{"compound": "2H-WSe2", "space_group": "P63/mmc", "system": "vacancy of W, net spin 2 μB at charge 0 and 3 μB at charge -1, in a metastable form at charge 0", "method": "HISS", "remark": "the spin is unsure; this method missed its lab check", "(0/1-) acceptor level above the valence band [eV]": 0.38, "(0/1-) acceptor level below the conduction band [eV]": 1.16}
{"compound": "In-Ga-Zn oxide (amorphous, 10:1:1 metal atomic ratio)", "system": "Ga atom (bonded to 4 O; 3.80 Å from the defect) at an O vacancy (charge 0; the missing O was bonded to 2 In and 1 Ga; nearest metals In at 1.7 Å, Ga at 1.8 Å, In at 2.6 Å, Zn at 3.7 Å and Ga at 3.8 Å)", "method": "r²SCAN", "remark": "such values missed their lab check; a learned potential made the glass", "nuclear quadrupole coupling constant C_Q of ⁷¹Ga [MHz]": 15.1, "electric-field-gradient (EFG) asymmetry η": 0.18}
{"compound": "amorphous In-Ga-Zn oxide (In:Ga:Zn = 2:1:3)", "system": "O atom (neighbours Zn at 1.95 Å (which has 4 O), Zn at 2.02 Å (5 O), Zn at 2.11 Å (5 O), In at 2.19 Å (5 O)), defect-free, quenched sample 2, 1 eV broadening, energy scale calibrated to ZnO's measured peak", "method": "r²SCAN with half a core hole", "remark": "such values missed their lab check; a learned potential made the glass", "O K-edge absorption onset at a cross section of 0.25 Mb [eV]": 531.68, "normalized first moment of the O K-edge XAS spectrum over 528–548 eV [eV]": 538.76, "O K-edge XANES peak energy (peak 1 of 3) [eV]": 534.8, "O K-edge NEXAFS peak energy (2nd peak out of 3) [eV]": 541.5, "E_peak (O K-edge absorption, peak 3 of 3) [eV]": 546.4}
{"compound": "2H-molybdenum disulfide", "system": "defect pair of substitutional nitrogen on the sulfur site and substitutional tungsten on the molybdenum site, 2H polytype, at the measured lattice, charge -1, Cs symmetry, local vibrational mode: the 3rd highest of 4", "method": "r²SCAN", "isotopic shift in harmonic frequency on replacing the defect's ¹⁴N with ¹⁵N [cm⁻¹]": -17.2}
{"compound": "Si(111) with one chemisorbed hydrogen atom on every atop site", "system": "one impact of a neutral 25 eV Ar atom, at normal incidence onto a 0 K slab, aimed 0.1 Å from the highest Si, flight line 0.10 Å from H (1.5 Å above the top) and 0.10 Å from Si (at the top), depth below the top host atom, heights above it negative", "method": "r²SCAN molecular dynamics", "remark": "one trajectory, not a mean", "depth of the incident particle at 1.2 fs [Å]": -4.47, "depth of the incident particle at 7.1 fs [Å]": -3.82, "depth of the incident particle at 13 fs [Å]": -3.17, "depth of the incident particle at 19 fs [Å]": -2.55, "depth of the incident particle at 22.3 fs [Å]": -2.24, "depth of the incident particle at 26.4 fs [Å]": -1.92}
{"compound": "bare tetragonal SrTiO3(001), SrO-ended", "system": "ordered monolayer of the phosphonic acid C8H19O3P (R-PO(OH)2 → RPO3H* + H*, R = octyl, H* on a surface anion), grafting density 4.95 molecules/nm², 3 per simulation cell", "method": "rev-vdW-DF2", "remark": "this kind of calculation missed its lab check", "monolayer thickness (top atom of the uncoated surface to top atom of the molecules, excluding H) [Å]": 12.5}
{"compound": "the reaction Al(N(CH3)2)2(iPr-amd)* → Al(N(CH3)2)(iPr-amd)* + N(CH3)2* on Al-terminated Ni2Al3(10-11)", "system": "iPr-amd: N,N'-diisopropylacetamidinate", "method": "r²SCAN+rVV10//rev-vdW-DF2", "remark": "the same calculation in rev-vdW-DF2 missed its lab check", "energy barrier for the surface reaction from the adsorbed initial state [eV]": 0.49, "transition-state energy relative to the gas-phase reactant [eV]": -2.25}
{"compound": "HfZrO4", "space_group": "P21", "system": "interstitial Cr, an ordered alloy, in the growth that favours it most, with chemical potentials relative to the elements of 0 eV for Cr", "method": "r²SCAN with HSE06 band edges", "remark": "a lower state may be missing; not checked against measurements", "energy of defect formation with the Fermi level at the gap centre [eV]": 1.61}
{"compound": "am-Al2O3 with a surface OH concentration of 7.2 per nm²", "system": "C atom (in a molecule with no bond to the surface; bonded to 2 F and 2 C; one of 4 alike) of intact adsorbed octafluorocyclobutane, at a coverage of 0.90/nm²", "method": "PBEsol ΔSCF on r²SCAN+rVV10 geometries", "remark": "not checked against measurements; one small patch, and a learned potential made the glass; the surface is metastable, as it has a lower form; a bond of the surface opens", "core-level C 1s binding-energy shift (relative to C bonded to 2 F and 2 C in gaseous C4F8) [eV]": -0.96}
{"compound": "hydroxylated (-111) surface of monoclinic HfO2 (2.3 terminal OH/nm², 2.3 bridging OH/nm², 2.3 H2O/nm²)", "system": "C atom (in C12H33HfN4; bonded to 3 H and N; C-N 1.47 Å) of reacted Hf(NEtMe)4 (turned into C12H33HfN4 (with H from the slab, on Hf and O)), at a coverage of 0.76/nm²", "method": "r²SCAN on r²SCAN+rVV10 geometries", "remark": "other products may be lower", "net Bader charge of the carbon atom in the ground state [e]": 0.31, "Q_Bader of C (final state, incl. core-hole charge) [e]": -0.79, "Bader electrons gained by the adsorbate upon core-hole creation (overestimates the charge transfer)": 0.09}
{"compound": "Mg3CdTe4", "space_group": "P-43m", "system": "Li on Cd's site, an ordered alloy", "method": "r²SCAN+rVV10 with HSE06 band edges + a polaron self-interaction correction", "remark": "spin-orbit coupling matters here, and is left out; the host's gap may be too narrow; this method missed its lab check", "(0/1-) acceptor level above the valence band [eV]": 0.58, "(0/1-) acceptor level below the conduction band [eV]": 2.17}
{"compound": "bare Pt(111)", "system": "Ga atom (in C2H6Ga; bonded to 2 C, and to 3 Pt of the surface) of the adsorbed product of the step GaMe3 → GaMe2* + Me*, coverage 0.94 per nm²", "method": "PBEsol ΔSCF on r²SCAN+rVV10 geometries", "remark": "its lab check passed, but had no case like this; the program warned about the relaxation's electronic state; its calibration, in a metal, may not carry over; the product may have lower forms", "BE(Ga 2p3/2) relative to the Fermi edge with single-line experimental calibration [eV]": 1115.81}